Simulation summary

## V2N (P-31m), interstitial C, under 1 bar each of CH4 and H2, if no compound forms
PBEsol on rescaled r2SCAN geometries results
remark: not checked against measurements; the lowest interstitial has a host atom off its site, which may take a high barrier to reach; in the undisturbed crystal it would dissolve less, bind to vacancies more strongly and perhaps move faster; beyond the dilute limit, so only a formal value
log10 of the equilibrium concentration of dissolved C in atoms per host atom at 400 °C: -1.3
log10 of the equilibrium concentration of dissolved C in atoms per host atom at 800 °C: 1.3

## hexagonal Hf (hafnium) (P6$_3$/mmc, No. 194), C at an interstitial site (C$_\text{i}$), p(CH$_4$) = p(H$_2$) = 1 bar, assuming no compound formation
PBEsol on rescaled r2SCAN geometries results
remark: the same calculation in r2SCAN missed its lab check on heats of solution; beyond the dilute limit, so only a formal value
log10 of the equilibrium concentration of dissolved C in atoms per host atom at 100 °C: 17.2
log10 of the equilibrium concentration of dissolved C in atoms per host atom at 400 °C: 11.9
log10 of the equilibrium concentration of dissolved C in atoms per host atom at 800 °C: 9.6